DFT-r2SCAN predicts that an In atom (bonded to 5 O; 3.91 Å from the defect) at an O vacancy holding one H (charge +1; as H on metal; the missing O was bonded to 1 In and 3 Zn; nearest metals Zn at 1.8 Å, Zn at 2.0 Å, In at 2.4 Å, Zn at 2.5 Å and Zn at 3.0 Å) in non-crystalline In-Zn oxide of metal composition In:Zn = 1:3 (remark: not checked against measurements; a learned potential made the glass; without the cell's charged background, about 0.2 eV higher per unit of positive charge; with the core hole its sign may differ) has an initial-state In 1s core-level binding energy shift relative to the In average in the defect-free film of -0.01 eV and an In 1s binding energy shift in the initial-state approximation, relative to the same atom without the defect of 0.17 eV.
DFT-HSE06 gives interstitial-type Ag defect near the boundary of non-crystalline HfO2 on non-crystalline InGaZn4O7 (depth 3.7 Å in amorphous InGaZn4O7 measured from interface 2, bonds to 4 O in the +5 charge state and to 3 O and 3 Zn in the +1 state) (remark: one site in one model; a metastable level; the glass itself may hold the carrier; includes a wider rearrangement of the stack; involves a charge at which the stack's own anions bond to each other; the defect moves or rebonds away from this site; its depth differs with its charge; includes rebonding) a mass-weighted structural difference between the equilibrium geometries in charge states +3 and +2 of 23.8 amu^½ Å.